{"formula": "Ru(0001) with one hcp-bound O atom per four top-layer Ru atoms (2×2 periodicity)", "case": "intact adsorbed HF, coverage 0.99 per nm²", "xc": "r2SCAN on r2SCAN+rVV10 geometries", "post-adsorption work function φ [eV]": 5.16}
{"formula": "amorphous HfO2 with 6.7 OH per nm²", "case": "inhibitor layer of aniline (bound by aniline + OH* → C6H6N* + H2O), 1.19 nm² cell", "xc": "optB88-vdW//r2SCAN+rVV10", "remark": "r2SCAN+rVV10 missed its lab check on layers' densities and losses; one patch of a glass that a learned potential made", "stepwise reaction energy per added molecule for a coverage increase from 0 to 0.8 molecules/nm² [eV]": 0.24, "stepwise reaction energy per added molecule for a coverage increase from 0.8 to 1.7 molecules/nm² [eV]": 0.17, "stepwise reaction energy per added molecule for a coverage increase from 1.7 to 2.5 molecules/nm² [eV]": 0.20, "stepwise reaction energy per added molecule for a coverage increase from 2.5 to 3.3 molecules/nm² [eV]": 0.17}
{"formula": "hydroxylated α-Al2O3(0001), with 15.3 bridging OH per nm²", "case": "adsorbed product of the step O-H* + MgCp2 → O-Mg(C5H5)* + CpH, coverage 0.73 per nm²", "xc": "r2SCAN on r2SCAN+rVV10 geometries", "remark": "the product may have lower forms", "vacuum level (VL) shift due to the adsorbate, referenced to the adsorbate-free surface [eV]": 0.78}
{"formula": "Mn at the Σ17 (410) symmetric tilt grain boundary ([001] tilt axis) in fcc Cu", "case": "most stable site, one solute atom per 0.79 nm²", "xc": "r²SCAN", "nearest Cu neighbour distance from the Mn solute [Å]": 2.64, "Bader charge on the Mn solute atom [e]": 0.83, "on-site moment of the Mn solute by Hirshfeld population analysis [μ_B]": 4.22, "Mn solute Voronoi volume [Å^3]": 15.0}
{"formula": "non-crystalline InGaZnO4", "case": "H atom (of a hydroxyl; nearest O at 1.001 and 1.67 Å; its O has In at 2.09 Å (which has 5 O), Zn at 2.09 Å (4 O), In at 2.27 Å (6 O)) at interstitial H (charge +1; as a hydroxyl; nearest metals In at 2.4 Å, In at 2.7 Å, Zn at 2.8 Å, Ga at 2.8 Å and In at 2.9 Å)", "xc": "LAK on r2SCAN geometries", "remark": "such values missed their lab check, which had only other elements; a learned potential made the glass", "²H QCC (C_Q) [MHz]": 0.191, "asymmetry ηQ of the quadrupole coupling tensor": 0.07}
{"formula": "gaseous MeNHNH2", "case": "name: methylhydrazine", "xc": "ωB97M-V//ωB97X-D3(BJ)", "N 2p character of the orbital vacated on vertical ionization [%]": 76, "H 1s character of the orbital vacated on vertical ionization [%]": 16, "N 2s character of the orbital vacated on vertical ionization [%]": 5, "RMS radius of the orbital vacated by vertical ionization [Å]": 1.4}
{"formula": "SiH4 adsorbed on Si-terminated ZrSi2(021) (axes c < a < b)", "xc": "detailed balance with unit sticking on r2SCAN+rVV10//rev-vdW-DF2", "remark": "the same calculation in rev-vdW-DF2 missed its lab check on binding energies", "log10 k_des (s⁻¹) at 200 °C": 11.6, "log10 k_des (s⁻¹) at 300 °C": 12.1, "log10 k_des (s⁻¹) at 400 °C": 12.4}
{"formula": "prereaction complex for gas-phase formation of CoClI and HCl from CoCl2 and HI by protonolysis", "case": "quartet", "xc": "ωB97X-D3(BJ)", "H–Cl distance (bond formed in the reaction) [Å]": 3.33, "Mayer bond index of the H-Cl bond that the reaction creates": 0.00}
{"formula": "amorphous sp²-BN", "case": "one HF molecule, at one cell's lowest site, centred 2.47 Å from the nearest atom of the undisturbed glass, closest contact H to N 1.52 Å", "xc": "r2SCAN+rVV10", "remark": "not checked against measurements; the glass is a bond-switching model; for the intact gas, which may also react with the glass", "E_sol (vs. free gas, < 0 if bound) [eV]": -0.66, "zero-point correction to the dissolution energy [eV]": 0.06}
{"formula": "the reaction Ta(NH)F4* → Ta(HF)NF3* on N-terminated ε-TaN(10-11)", "xc": "harmonic transition-state theory on optB88-vdW//rev-vdW-DF2", "remark": "the same calculation in rev-vdW-DF2 missed its lab check on barriers", "log10 of the rate constant of the forward reaction in s⁻¹ at 200 °C": -2.4, "log10 of the rate constant of the forward reaction in s⁻¹ at 300 °C": 0.5, "log10 of the rate constant of the forward reaction in s⁻¹ at 400 °C": 2.5, "log10(k_−1/s⁻¹), reverse step, T = 300 °C": 8.6}
{"formula": "electron-attachment-induced cleavage of vapor-phase TiF3Cl into neutral TiF2Cl and the atomic fluorine anion", "xc": "B2GP-PLYP-D3(BJ)//ωB97X-D3(BJ)", "remark": "not checked against measurements", "thermodynamic threshold energy at 0 K [eV]": 2.25}
{"formula": "zinc-blende SiC", "case": "point defect Zn_{Si}, charge -2", "xc": "HSE06", "shortest Zn–C distance around Zn (×4) [Å]": 2.03, "radial force constant kr between Zn and each of its 4 nearest C neighbours [eV/Å²]": 6.6}
{"formula": "gaseous SiEtCl", "case": "name: chloro(ethyl)silicon", "xc": "ωB97M-V without VV10//ωB97X-D3(BJ)", "dipole moment [D]": 1.87}
{"formula": "non-crystalline Ga2O3", "case": "12 O atoms (those within 4 Å of the defect) at interstitial H (charge -1; as H on metal; nearest metals Ga at 1.6 Å, Ga at 2.5 Å, Ga at 2.6 Å, Ga at 2.8 Å and Ga at 3.7 Å)", "xc": "r²SCAN", "remark": "not checked against measurements; a learned potential made the glass; usually not the lowest form at this charge; includes a lasting rearrangement of the glass; without the cell's charged background, about 0.2 eV higher per unit of positive charge", "site-averaged initial-state O 1s CLBE shift relative to the same sites without the defect [eV]": -0.27}
{"formula": "aluminum-doped HfO2/SiO2 on (001) silicon", "case": "O atom (bonded to 2 Si at 1.62 to 1.65 Å with an angle of 140°; 3.3 Å from the defect's centre; 1.0 Å into the amorphous SiO2 from the Si/SiO2 interface at the channel's lower face) at a Si dangling bond (backed by three Si) (charge 0; spin moment 1 μB; 0.7 Å into the Si from the Si/SiO2 interface at the channel's lower face) in a stack", "xc": "HSE06", "remark": "one small model of the interface", "q_IAO(O) in the ground state [e]": -0.90}
{"formula": "fcc rhodium(111) electrodes sandwiching roughly 5 Å of melt-quenched TaN", "case": "the lowest in energy of 3 small samples, listed from the bottom up, close-packed rows parallel, the two leads aligned", "xc": "LAK + Landauer transport", "remark": "the same calculation in r2SCAN missed its lab check on sharp joins of pure metals; a learned potential made the glass", "specific resistance [fΩ m²]": 3.66, "electron reflection coefficient R (mean) [%]": 89.2, "Landauer conductance per unit cross-sectional area [×10¹⁵ S/m²]": 0.2433}
{"formula": "orthorhombic Y2Ir3Ge5", "sg": "Ibam, orthorhombic", "case": "r2SCAN structure, axes c < a < b", "xc": "r2SCAN + Boltzmann transport with a constant relaxation time", "remark": "this method missed its lab check on Hall coefficients for a constant mean free path", "ordinary Hall effect (OHE) coefficient in a weak a-axis magnetic field at 295 K (negative for electrons) [×10⁻¹⁰ m³/C]": 5.24, "weak-field ordinary Hall coefficient at 295 K with the magnetic field along the b axis [×10⁻¹⁰ m³/C]": -0.161, "ordinary Hall coefficient R0 in the low-field limit (T = 295 K, H ∥ c, negative for electrons) [×10⁻¹⁰ m³/C]": 14.6, "direction-averaged ordinary low-field Hall coefficient RH at 295 K (negative for electrons) [×10⁻¹⁰ m³/C]": 6.55}
{"formula": "single In dopant replacing a host atom 1.9 Å under the Pd(100) surface", "xc": "rev-vdW-DF2", "z(In) − z(top atoms of clean surface) [Å]": -1.85, "off-site relaxation distance of indium [Å]": 0.08, "nearest-neighbor In–Pd distance [Å]": 2.77, "net Bader charge of In [e]": 0.85, "largest atomic displacement in the host lattice [Å]": 0.09}
{"formula": "(001)-oriented TiO2/SiO2 superlattice in the rutile structure", "case": "5 and 1 cation planes in turn, stress-free, space group C2/m, the ideal rutile cell's axes a ≤ b, single domain at 0 K and fixed strain", "xc": "LDA", "remark": "the same calculation in r2SCAN+rVV10 missed its lab check; undoped rutile TiO2 comes out much too soft", "relative permittivity perpendicular to the layers, evaluated between ±1 MV/cm": 110, "induced dipole moment per unit volume perpendicular to the layers at 1 MV/cm [μC cm⁻²]": 9.62, "energy storage density (ESD) for a cross-plane field of 1 MV/cm [J/cm³]": 4.70}
{"formula": "CH3CH2OH* + O* -> CH3CH2O* + OH* on W (110)", "xc": "rev-vdW-DF2", "remark": "not checked against measurements", "energy of reaction with all species adsorbed separately [eV]": -0.24}
{"formula": "a free-standing (111) film of 5 cation layers cut from polar orthorhombic (Pca21) ZrO2", "case": "polar axis c, with 1 × (O²⁻ added on the positive face and O²⁻ taken off on the negative face) per 46 Å² cell", "xc": "r2SCAN+rVV10", "remark": "not checked against measurements", "mean cation–anion bond length in cation layer 1 (numbered from the positively polarized face) [Å]": 2.096, "mean cation–anion bond length in cation layer 2 (numbered from the positively polarized face) [Å]": 2.156, "mean cation–anion bond length in cation layer 3 (numbered from the positively polarized face) [Å]": 2.171, "mean cation–anion bond length in cation layer 4 (numbered from the positively polarized face) [Å]": 2.148, "mean cation–anion bond length in cation layer 5 (numbered from the positively polarized face) [Å]": 2.097}
{"formula": "antipolar orthorhombic (Pbca) HfO2 with Ti on 37.5% of the cation sites", "case": "stress-free, one quasi-random Hf20Ti12O64 cell", "xc": "GGA-PBEsol", "remark": "not checked against measurements", "shortest edge length of the pseudo-cubic unit cell [Å]": 4.872, "second-longest pseudocubic lattice parameter [Å]": 4.953, "longest pseudocubic lattice constant [Å]": 5.121}
{"formula": "isolated Al⁰–Ru⁰ atom pair", "case": "lowest electronic state found, head-on collision, by centre-of-mass energy", "xc": "scalar-relativistic Hartree-Fock", "remark": "not checked against measurements", "classical turning point at 1 eV [Å]": 1.974, "classical turning point at 3 eV [Å]": 1.779, "classical turning point at 10 eV [Å]": 1.528, "classical turning point at 30 eV [Å]": 1.273, "classical turning point at 100 eV [Å]": 0.998, "classical turning point at 300 eV [Å]": 0.752}
{"formula": "diamond (C)", "case": "H_{i}–Si_{C}, charge -1, C3v symmetry, local vibrational mode: the 2nd highest of 2, 2-fold degenerate", "xc": "r²SCAN", "ν_harm [cm^-1]": 1896, "harmonic mode frequency computed with fewer finite displacements for comparison across exchange-correlation functionals [cm^-1]": 1901}
{"formula": "gas-phase reaction NbCl4(OSiMe3) → NbCl4 + OSiMe3", "xc": "PBE0-D3(BJ)", "initial-state Nb-O bond length for the ligand that is lost [Å]": 1.795, "overall Wiberg-Mayer bond order between the leaving ligand and the rest of the complex": 1.26, "inverse compliance constant of the breaking bond [N/m]": 491, "Bader fragment charge of the leaving ligand before dissociation [e]": -0.39, "electronic dissociation energy to unrelaxed fragments [kJ/mol]": 525}
{"formula": "(2×1)-reconstructed Ge(100) surface with each dimer atom capped by a single H", "case": "etch step (*Ge)2(*GeH)GeH + HF(g) → (*Ge)2(*GeH)GeF + H2(g) (HF replacing H), 1.28 nm² cell", "xc": "transition-state theory on HSE06-D3(BJ)//r2SCAN+rVV10 with a CCSD(T) cluster correction", "remark": "r2SCAN+rVV10 missed its lab check on barriers", "log10 of the rate of passage through the TS in s⁻¹ per free site from the gas-phase reactant at 1 Torr and 25 °C": -23.2, "log10 of the rate of passage through the TS in s⁻¹ per free site from the gas-phase reactant at 1 Torr and 250 °C": -11.6, "log10 of the rate of passage through the TS in s⁻¹ per free site from the gas-phase reactant at 1 Torr and 600 °C": -5.3, "log₁₀ of the surface reaction rate constant k (s⁻¹) from the adsorbed state at 25 °C": -16.4}
{"formula": "orthorhombic TiSi2", "sg": "Fddd, orthorhombic", "case": "point defect Pt_{Si}, with a the shortest axis and c the longest", "xc": "GGA-PBEsol", "remark": "not checked against measurements", "defect formation energy relative to the lowest-energy Pt site at the Ti-rich limit where a native defect becomes spontaneous [eV]": 0.00, "defect formation energy relative to the lowest-energy Pt site at the Si-rich limit where a native defect becomes spontaneous [eV]": 3.95, "relative formation energy of Pt (most stable site = 0) at chemical potentials midway between the two limits [eV]": 1.30}
{"formula": "reaction Co(CH3N(CH2)CH2CH2N(CH3)CH3)Cl2* → CoCl2* + CH3N(CH2)CH2CH2N(CH3)CH3* on Co/Si-terminated CoSi(100)", "xc": "RPBE//rev-vdW-DF2", "remark": "this method puts whole depositions too far uphill", "energy of reaction with all species adsorbed separately [eV]": -0.62}
{"formula": "reaction Ir(chd)* → Ir* + chd* on Ir(211)", "case": "chd: 1,3-cyclohexadiene", "xc": "RPBE//rev-vdW-DF2", "remark": "the barrier may be far too high, as the path may not begin at the reactant's lowest pose; DFT didn't follow the whole path", "activation barrier relative to the adsorbed reactant [eV]": 0.63}
{"formula": "gaseous SiH(OH)2", "case": "name: hydridodihydroxosilicon", "xc": "ωB97X-D3(BJ)", "minimum Hirshfeld spin population on an OH ligand": 0.09, "highest Hirshfeld fragment spin population among the hydroxido ligands": 0.10}
{"formula": "HfO2 (polar orthorhombic, No. 29) doped with Gd and Nb on 3.12% and 3.12% of the cation sites respectively", "case": "stress-free, one quasi-random Hf30GdNbO64 cell, single domain, axis 1 the long one and 3 along the polarization as counted from fluorite", "xc": "GGA-PBEsol", "remark": "not checked against measurements", "stiffness coefficient C44 [GPa]": 89, "stiffness coefficient C55 [GPa]": 89, "stiffness coefficient C66 [GPa]": 130}
{"formula": "amorphous oxide with a metal composition of In:Ga:Zn = 1:2:1", "case": "In atom (neighbours O at 2.09, 2.13, 2.14, 2.20 and 2.27 Å; nearest metal Zn at 3.22 Å; 3.78 Å from the defect) at an O vacancy (charge +1; the missing O was bonded to 3 In and 1 Ga; nearest metals In at 2.4 Å, In at 2.4 Å, In at 2.6 Å, Ga at 2.9 Å and Zn at 3.1 Å)", "xc": "LAK on r2SCAN geometries", "remark": "a learned potential made the glass; it may ionize in a larger cell; this form is never the stable one in HSE06", "atomic s spin population ρs in the PAW sphere [electrons]": 0.003, "p component of the local spin magnetization in the PAW sphere [electrons]": 0.000, "d spin density integrated over the atom's PAW sphere [electrons]": 0.000}